With harmonic transition-state theory on RPBE//rev-vdW-DF2, we obtain for the reaction Ru(EtCp)2* → Ru(cyclo[C(CH2CH3)CCHCHCH])(EtCp)* + H* on Ru(10-15) precovered with 5.9 NH per nm² (1.69 nm² cell) (remark: the layer rearranges into a higher form than its reference, and a lower one may exist; the search may have missed a lower arrangement of the layer; the barrier may be too low, as DFT didn't follow the whole path; may be too fast, as any rise to the separated fragments isn't counted) a common logarithm of the reaction probability per surface collision from the gas phase at 300 °C, layer blocking not included of -22.6.
Calculations on the reaction H2O2* → 2 OH* on Rh(111) precovered with 1.3 hfac per nm² (1.57 nm² cell, hfac: hexafluoroacetylacetonate) with harmonic transition-state theory on rev-vdW-DF2 (remark: this method missed its lab check on clean surfaces' barriers; any barrier to entering the layer is left out; the saddle is mainly another motion than the bond's breaking) yield a common logarithm of the reaction probability per surface collision from the gas phase at 300 °C, layer blocking not included of 0.0.
With harmonic transition-state theory on rev-vdW-DF2, we obtain for the reaction Mo((CH3)3CN)2(N(CH3)2)2* → Mo((CH3)3CN)2(N(CH3)2)* + N(CH3)2* on Mo(321) precovered with 1.8 (CH3)3CN per nm² (1.67 nm² cell) (remark: this method missed its lab check on clean surfaces' barriers; may be too fast, as any rise to the separated fragments isn't counted) a common logarithm of the reaction probability per surface collision from the gas phase at 300 °C, layer blocking not included of 0.0.
Calculations on the reaction O2* → 2 O* on Ir(211) precovered with 1.6 MeCp per nm² (1.82 nm² cell) with harmonic transition-state theory on rev-vdW-DF2 (remark: this method missed its lab check on clean surfaces' barriers; any barrier to entering the layer is left out; no saddle was found on the path) yield a common logarithm of the reaction probability per surface collision from the gas phase at 300 °C, layer blocking not included of 0.0.
With harmonic transition-state theory on optB88-vdW//rev-vdW-DF2, we obtain for the reaction Si2H6* → SiH3SiH2* + H* on Si-terminated tetragonal MoSi2(112) precovered with 5.6 I per nm² (1.24 nm² cell) (remark: the same calculation in rev-vdW-DF2 missed its lab check on clean surfaces' barriers; the barrier may be far too high, as the path may not begin at the reactant's lowest pose; the surface itself rearranges; the layer rearranges into a higher form than its reference, and a lower one may exist; the search may have missed a lower arrangement of the layer) a common logarithm of the reaction probability per surface collision from the gas phase at 300 °C, layer blocking not included of -8.6.